| Crystal | Method | Remark | Result |
|---|---|---|---|
| one lead atom on an unsupported 1T-ZrS₂ monolayer with two sulfur vacancies, one on each side, at the closest possible distance | RPBE on r²SCAN+rVV10 geometries | the same calculation in r2SCAN+rVV10 missed its lab check; the empty opening is metastable | maximum binding energy over all sites, relative to the free atom (positive = bound) 2.17 eV; energy at the global minimum site vs. adatom on the pristine sheet -0.18 eV |
| single Ir adatom on free-standing pristine graphene under 4% biaxial tensile strain | r²SCAN+rVV10 | this method missed its lab check | maximum binding energy over all sites, relative to the free atom (positive = bound) 1.56 eV; energy at the top of the pass-through barrier, relative to the atom far from the sheet 3.20 eV; energy relative to bulk Ir at its deepest site 6.03 eV; relative energy of the pass-through transition state (zero: Ir atom in its bulk) 10.79 eV |